DFT results

SrLaSn6 (space group P4/mmm) was studied in r2SCAN, where its product of resistivity and electron mean free path along the least favourable axis equals 13.5 ×10⁻¹⁶ Ω m².